{"compound": "Cs2NaUCl6", "space_group": "Fm-3m", "method": "r²SCAN+U", "U local moment [μB]": 2.71}
{"compound": "TlBe₂CrF₈", "space_group": "R3̄", "method": "r²SCAN+U", "Cr local moment [μB]": 2.42}
{"compound": "ordered Hf₀.₅Zr₀.₅Co", "space_group": "Cmcm", "method": "r²SCAN", "Hf local moment [μB]": -0.20, "Zr local moment [μB]": -0.20, "Co local moment [μB]": 1.47}
{"compound": "BaSr₃Pd", "space_group": "Pm3̄m", "method": "r²SCAN", "Ba local moment [μB]": 0.09}
{"compound": "Y₆FeSe₂", "space_group": "P6̄2m", "method": "r²SCAN", "Fe local moment [μB]": 2.52}
{"compound": "Na₂PuSbSe₄", "space_group": "P2/m", "method": "r²SCAN+rVV10", "Pu local moment [μB]": 4.82}
{"compound": "MnN2Se2", "space_group": "C2/m", "method": "r²SCAN+rVV10", "Mn local moment [μB]": 3.22, "Se local moment [μB]": -0.14}
{"compound": "Ni₃Pt", "space_group": "Pmmm", "method": "r²SCAN", "Pt local moment [μB]": 0.37}
{"compound": "Na₄NpTa₃N₈", "space_group": "R3̄m", "method": "r²SCAN", "Np local moment [μB]": 1.71, "Ta local moment [μB]": 0.04}
{"compound": "C32H28CuN4O8", "space_group": "P-1", "method": "r²SCAN+rVV10", "Cu local moment [μB]": 0.67}
{"compound": "NaCa3MgFeSi4O14", "space_group": "P1", "method": "r²SCAN+U", "Fe local moment [μB]": 3.82}
{"compound": "Nb₅Cr₄Mn", "space_group": "P4/mmm", "method": "r²SCAN", "Mn local moment [μB]": 0.42}
{"compound": "V₂MoCo", "space_group": "P4/mmm", "method": "r²SCAN", "Mo local moment [μB]": -0.05, "Co local moment [μB]": 1.48}
{"compound": "Sc3TiPd4", "space_group": "I4/mmm", "method": "r²SCAN", "Ti local moment [μB]": 0.43}
{"compound": "RhPdPt4", "space_group": "Fddd", "method": "r²SCAN", "Rh local moment [μB]": 0.94, "Pd local moment [μB]": 0.32}
{"compound": "Rb3Sr2NpO6", "space_group": "C2/m", "method": "r²SCAN+U", "Np local moment [μB]": 1.88}
{"compound": "Co2Ir6Ga", "space_group": "P42/mnm", "method": "r²SCAN", "Co local moment [μB]": 2.00}
{"compound": "Cs₃K₃CoF₈", "space_group": "C2/m", "method": "r²SCAN+U", "Co local moment [μB]": 2.67}
{"compound": "Na₃Mn₂Br₈", "space_group": "C2/m", "method": "r²SCAN+U+rVV10", "Mn local moment [μB]": 4.31}
{"compound": "Zr5Mn4Ni", "space_group": "P4/mmm", "method": "r²SCAN", "Ni local moment [μB]": 0.34}
{"compound": "VW₂Ir₉", "space_group": "P4/mmm", "method": "r²SCAN", "V local moment [μB]": 1.06, "W local moment [μB]": 0.07}
{"compound": "Cr₂Fe₂₁B₆", "space_group": "Fm3̄m", "method": "r²SCAN", "Cr local moment [μB]": -3.02, "B local moment [μB]": -0.20}
{"compound": "Rb₂PaCl₆", "space_group": "P3̄m1", "method": "r²SCAN+rVV10", "Pa local moment [μB]": 0.92}
{"compound": "K₂NaUBr₈", "space_group": "P2/m", "method": "r²SCAN+U", "U local moment [μB]": 1.26}